First-principles data

According to r2SCAN, MgRhPt (Imma) has a reflectivity (450 nm) of 65 %, a reflectivity (550 nm) of 66 %, a reflectivity (633 nm) of 68 % and a reflectivity (650 nm) of 69 %.

At the r2SCAN level, La3Al4Sn2 (P-62m) shows a reflectivity (450 nm) of 59 %, a reflectivity (550 nm) of 59 %, a reflectivity (633 nm) of 60 % and a reflectivity (650 nm) of 59 %.

At the r2SCAN level, SrPt₄Si₄ (I422) shows a reflectivity (450 nm) of 50 %, a reflectivity (550 nm) of 42 %, a reflectivity (633 nm) of 37 % and a reflectivity (650 nm) of 37 %.

According to r2SCAN, Mg2InSn2 (Cmmm) has a reflectivity (450 nm) of 76 %, a reflectivity (550 nm) of 71 %, a reflectivity (633 nm) of 60 % and a reflectivity (650 nm) of 61 %.

According to r²SCAN+rVV10, RhHfTe₄ (P2/m) has a reflectivity (450 nm) of 43 %, a reflectivity (550 nm) of 42 %, a reflectivity (633 nm) of 44 % and a reflectivity (650 nm) of 43 %.

According to r2SCAN, La₂Rh₂Au₃ (C2/m) has a reflectivity (450 nm) of 52 %, a reflectivity (550 nm) of 51 %, a reflectivity (633 nm) of 50 % and a reflectivity (650 nm) of 51 %.

According to r2SCAN, RhPtAl (I4mm) has a reflectivity (450 nm) of 52 %, a reflectivity (550 nm) of 56 %, a reflectivity (633 nm) of 57 % and a reflectivity (650 nm) of 58 %.

At the r2SCAN level, TiNbNiAu (P4mm) shows a reflectivity (450 nm) of 59 %, a reflectivity (550 nm) of 58 %, a reflectivity (633 nm) of 59 % and a reflectivity (650 nm) of 59 %.

According to r²SCAN+rVV10, TaMoTe₄ (Pmn2₁) has a reflectivity (450 nm) of 39 %, a reflectivity (550 nm) of 37 %, a reflectivity (633 nm) of 39 % and a reflectivity (650 nm) of 39 %.

At the r2SCAN level, Hf₄MnIn₃ (P4/mmm) shows a reflectivity (450 nm) of 47 %, a reflectivity (550 nm) of 46 %, a reflectivity (633 nm) of 48 % and a reflectivity (650 nm) of 48 %.

At the r2SCAN level, FePt₂Be (P4/mmm) shows a reflectivity (450 nm) of 55 %, a reflectivity (550 nm) of 55 %, a reflectivity (633 nm) of 56 % and a reflectivity (650 nm) of 56 %.

At the r2SCAN level, Ra₂CaRuO₆ (Fm3̄m) shows a reflectivity (450 nm) of 25 %, a reflectivity (550 nm) of 26 %, a reflectivity (633 nm) of 24 % and a reflectivity (650 nm) of 23 %.

At the r2SCAN level, YPtAl₃ (I4mm) shows a reflectivity (450 nm) of 53 %, a reflectivity (550 nm) of 56 %, a reflectivity (633 nm) of 57 % and a reflectivity (650 nm) of 57 %.

According to r2SCAN, LaCu₂GeSi (I4mm) has a reflectivity (450 nm) of 47 %, a reflectivity (550 nm) of 46 %, a reflectivity (633 nm) of 48 % and a reflectivity (650 nm) of 49 %.

According to r2SCAN, AgAu₂Cd₄ (R3̄m) has a reflectivity (450 nm) of 57 %, a reflectivity (550 nm) of 75 %, a reflectivity (633 nm) of 87 % and a reflectivity (650 nm) of 88 %.

According to r2SCAN, CaPt₄Au₈ (I4/mmm) has a reflectivity (450 nm) of 50 %, a reflectivity (550 nm) of 53 %, a reflectivity (633 nm) of 56 % and a reflectivity (650 nm) of 57 %.

According to r2SCAN, TiGaAl (I4₁/amd) has a reflectivity (450 nm) of 49 %, a reflectivity (550 nm) of 52 %, a reflectivity (633 nm) of 54 % and a reflectivity (650 nm) of 54 %.

At the r2SCAN level, Y₆FeAl₂ (P6̄2m) shows a reflectivity (450 nm) of 48 %, a reflectivity (550 nm) of 41 %, a reflectivity (633 nm) of 48 % and a reflectivity (650 nm) of 50 %.

According to r2SCAN, ScZrCd₆ (P6̄m2) has a reflectivity (450 nm) of 50 %, a reflectivity (550 nm) of 49 %, a reflectivity (633 nm) of 54 % and a reflectivity (650 nm) of 56 %.

According to r2SCAN, HfTiSbP (P6₃mc) has a reflectivity (450 nm) of 45 %, a reflectivity (550 nm) of 47 %, a reflectivity (633 nm) of 47 % and a reflectivity (650 nm) of 47 %.

At the r2SCAN level, TiVMoGa (F4̄3m) shows a reflectivity (450 nm) of 58 %, a reflectivity (550 nm) of 53 %, a reflectivity (633 nm) of 54 % and a reflectivity (650 nm) of 55 %.

At the r2SCAN level, CoRhGaAl (F4̄3m) shows a reflectivity (450 nm) of 45 %, a reflectivity (550 nm) of 50 %, a reflectivity (633 nm) of 56 % and a reflectivity (650 nm) of 58 %.

At the r2SCAN level, Sr2Pd3Al5 (Ibam) shows a reflectivity (450 nm) of 45 %, a reflectivity (550 nm) of 62 %, a reflectivity (633 nm) of 70 % and a reflectivity (650 nm) of 71 %.

According to r2SCAN, Sr₃PdAu₂ (Cmmm) has a reflectivity (450 nm) of 43 %, a reflectivity (550 nm) of 50 %, a reflectivity (633 nm) of 53 % and a reflectivity (650 nm) of 53 %.